First-principles data

Task: estimate the hybrid DFT (HSE06) result for monoclinic ordered Sn0.375Si0.625 in Cm.
Answer: computed band-gap energy 0.68 eV

Q: What does TM give for tetragonal InBSb2 in P-4m2 ([001] axis strained uniaxially by -0.8%)?
A: The computed band-gap energy is 0.00 eV.